Computed values

formula	system	theory	remark	ΔE$_{ads}$ (negative means binding) [eV]
(3-aminopropyl)triethoxysilane adsorbed on α-cristobalite SiO2(101) with 4.9 single silanols per nm²	0.61 intact molecules per nm²	HSE06-D3//r²SCAN+rVV10	the same calculation in r2SCAN+rVV10 missed its lab check	-1.65